DFT (r2SCAN) predicts that orthorhombic Cs2O4S has an elastic tensor component C11 of 38.5 GPa, an elastic tensor component C12 of 19.2 GPa, an elastic tensor component C13 of 18.8 GPa, an elastic tensor component C22 of 46.6 GPa, an elastic tensor component C23 of 19.7 GPa and an elastic tensor component C33 of 43.1 GPa.

DFT (r2SCAN) gives La2PdZnAs2O2 [P-4m2] an elastic tensor component C11 of 151 GPa, an elastic tensor component C12 of 46.2 GPa, an elastic tensor component C13 of 67.3 GPa, an elastic tensor component C33 of 87.6 GPa, an elastic tensor component C44 of 32.1 GPa and an elastic tensor component C66 of 46.6 GPa.

DFT (r2SCAN) predicts that Au2LaSc3 [Pmc21, #26] has an elastic tensor component C44 of 16.2 GPa, an elastic tensor component C55 of 26.0 GPa and an elastic tensor component C66 of 40.3 GPa.

DFT (r2SCAN) predicts that As2CoHf6 [P-62m, #189] has an elastic tensor component C11 of 255 GPa, an elastic tensor component C12 of 97.4 GPa, an elastic tensor component C13 of 93.6 GPa, an elastic tensor component C33 of 237 GPa and an elastic tensor component C44 of 106 GPa.

DFT (r2SCAN) gives AlCu6Y12 [Im-3, #204] an elastic tensor component C11 of 95.3 GPa, an elastic tensor component C12 of 40.1 GPa and an elastic tensor component C44 of 31.4 GPa.

r²SCAN+rVV10 gives C12H12CuN2O6S [C2/c, #15] an elastic tensor component C11 of 53.5 GPa, an elastic tensor component C12 of 7.6 GPa, an elastic tensor component C13 of 6.9 GPa, an elastic tensor component C22 of 78.7 GPa, an elastic tensor component C23 of 10.9 GPa and an elastic tensor component C33 of 33.3 GPa.

DFT (r2SCAN) gives GaMgRu [Amm2, #38] an elastic tensor component C11 of 235 GPa, an elastic tensor component C12 of 99.5 GPa, an elastic tensor component C13 of 65.4 GPa, an elastic tensor component C22 of 203 GPa, an elastic tensor component C23 of 94.8 GPa and an elastic tensor component C33 of 246 GPa.

DFT (r2SCAN) gives Mn2CoAl [F-43m] an elastic tensor component C11 of 169 GPa, an elastic tensor component C12 of 74.3 GPa and an elastic tensor component C44 of 146 GPa.